DFT (PBEsol) predicts that Ag$_{3}$CuNi$_{2}$Sn$_{2}$ [Pm] ((001) biaxial strain, ε = -1%) has a lattice constant a of 6.599 Å, a lattice constant b of 4.214 Å, a lattice constant c of 8.862 Å, a density of 10.00 g/cm³, a mean distance to the nearest neighbour of 2.620 Å and a shortest distance from Ni to its first shell of neighbours of 2.502 Å.

PBE+U predicts that Li$_{3}$InMn$_{2}$O$_{6}$ [C2/m] has a lattice constant a of 5.503 Å, a lattice constant b of 8.966 Å, a lattice constant c of 5.397 Å and a β of the conventional cell of 112.9 °.

DFT (PBE) gives La$_{2}$Co$_{3}$MnSi$_{4}$ [P-4m2] a lattice constant a of 4.020 Å and a lattice constant c of 10.08 Å.

r2SCAN meta-GGA predicts that Sc$_{4}$O$_{3}$S$_{3}$ [P2/m] (pressurized to 4 GPa) has a lattice constant a of 6.214 Å, a lattice constant b of 3.320 Å, a lattice constant c of 7.502 Å, a density of 3.553 g/cm³, a mean distance to the nearest neighbour of 2.229 Å and a shortest distance from O to its first shell of neighbours of 2.073 Å.